{"formula": "Na2GaAlO4", "sg": "Pc", "case": "neutral Ga monovacancy (VGa), 32 atoms per supercell", "xc": "DFT-PBEsol", "total magnetic moment per cell [μB]": 3, "max. atomic spin moment ms [μB]": 0.545}
{"formula": "Ga4Se3S", "sg": "P3m1", "case": "I at the Se position (ISe) (site 1 of 3), I doping level: 8.33%", "xc": "PBE+D3(BJ)", "remark": "doubtful", "total magnetic moment per cell [μB]": 0.111, "max. atomic spin moment ms [μB]": 0.005}
{"formula": "Ge2CO2", "sg": "I-4m2", "case": "neutral Ge monovacancy (VGe), 25 atoms per supercell", "xc": "r2SCAN+D3(BJ)", "total magnetic moment per cell [μB]": 2, "max. atomic spin moment ms [μB]": 0.691}
{"formula": "Hf3ZrO8", "sg": "P-4m2", "case": "Ta at the Hf position (TaHf) (site 1 of 2), Ta doping level: 8.33%", "xc": "LAK", "total magnetic moment per cell [μB]": 1, "max. atomic spin moment ms [μB]": 0.725}
{"formula": "cubic cesium hexafluoroaluminate", "case": "neutral Cs monovacancy (VCs) (6-fold site), 40 atoms per supercell", "xc": "DFT-PBE", "total magnetic moment per cell [μB]": 0.996, "max. atomic spin moment ms [μB]": 0.099}
{"formula": "potassium tetrafluoroiodate", "sg": "Fmmm", "case": "Se at the I position (SeI), 1 of 4 replaced", "xc": "DFT (LDA)", "total magnetic moment per cell [μB]": 1, "max. atomic spin moment ms [μB]": 0.648}
{"formula": "CsHgSb", "sg": "P63/mmc", "case": "Ge at the Sb position (GeSb), 1 of 8 replaced", "xc": "WC", "remark": "doubtful: the moment doesn't fit the electron count, so bands are partly filled on this k-mesh", "total magnetic moment per cell [μB]": 0.839, "max. atomic spin moment ms [μB]": 0.456}
{"formula": "CsGdCdTe3", "sg": "Cmcm", "case": "Sb substituting for Te (3-fold site), 1 in 18", "xc": "DFT-PBEsol", "total magnetic moment per cell [μB]": 41, "max. atomic spin moment ms [μB]": 6.906}
{"formula": "SnSiO4", "sg": "Pc", "case": "N at the O position (NO) (site 3 of 4), N doping level: 12.5%", "xc": "mBJ", "total magnetic moment per cell [μB]": 1, "max. atomic spin moment ms [μB]": 0.607}
{"formula": "La4MgOS6", "sg": "P63mc", "case": "Bi at the Mg position (BiMg), 1 of 4 replaced", "xc": "DFT-PBE", "total magnetic moment per cell [μB]": 1, "max. atomic spin moment ms [μB]": 0.148}
{"formula": "rutile VO2", "sg": "P42/mnm", "case": "F substituting for O, 6.25% F", "xc": "HSE06+D3(BJ)-ATM", "total magnetic moment per cell [μB]": 9, "max. atomic spin moment ms [μB]": 1.062}
{"formula": "LaOH", "sg": "P4/nmm", "case": "N substituting for O, 6.25% N", "xc": "DFT-PBE", "total magnetic moment per cell [μB]": 0.999, "max. atomic spin moment ms [μB]": 0.432}